C2HfSi in P63mc; PBEsol; lattice constant a 3.345 Å; lattice constant c 10.71 Å; density 7.375 g/cm³; mean distance to the nearest neighbour 1.945 Å; mean distance from Hf to its 4 nearest neighbours 2.112 Å
IrMo3 in Pm-3n; PBE; volume 15.5 Å³ per atom
CuIrMoNi in Pmmm; PET-OMat-S (machine-learned potential); elastic Debye temperature 336.4 K
AsGaInN in Pm, (1,1) superlattice; PBEsol; energy of formation 0.01 eV per atom
NZr in P63/mmc; rev-vdW-DF2; density of states within about 0.4 eV of the Fermi level 0.370 states/eV per atom
Au2PdPt in P-6m2, (1,1) superlattice; PBEsol; volume 15.9 Å³ per atom
Mg3S2Se4Zn3 in Pmn21, (2,2) superlattice; PET-OMat-S (machine-learned potential); energy of formation -1.01 eV per atom
B4Fe2MnNi in Pm, (1,1) superlattice; PBEsol; density 7.087 g/cm³; mean distance to the nearest neighbour 1.950 Å; lattice constant a 3.988 Å; lattice constant b 2.960 Å; lattice constant c 5.331 Å; β of the conventional cell 90.36 °
CdMgO4Zn2 in P-4m2, (2,2) superlattice; LDA; volume 12.4 Å³ per atom
S2Ta, 2D slab, bilayer, 180° twist, S on top of Ta; LDA; density of states within about 0.2 eV of the Fermi level 0.710 states/eV per atom
GaS, 2D slab; PBE+D3(BJ); electron affinity 3.69 eV
TaNbC in P3m1; SevenNet-0 (machine-learned potential); bulk modulus 232 GPa
CuInMnNi in P4/nmm, (1,1) superlattice; PBEsol; density 8.859 g/cm³; mean distance to the nearest neighbour 2.588 Å; lattice constant a 4.175 Å; lattice constant c 6.280 Å; mean distance from Ni to its 8 nearest neighbours 2.580 Å; mean distance from Cu to its 8 nearest neighbours 2.645 Å
MoSe2, sheet; PBE+D3(BJ); calculated smallest direct gap 1.556 eV
cubic CsPbCl3 in Pm-3m; PBEsol; lattice constant a 5.604 Å; density 4.212 g/cm³; mean distance to the nearest neighbour 3.034 Å; mean distance from Cl to its 2 nearest neighbours 2.802 Å [experiment: a = 5.605 Å (cubic), density = 4.168 g/cm³ (cubic perovskite, 323 K, X-ray)]
GeSiTi in F222; revPBE; energy of formation -0.43 eV per atom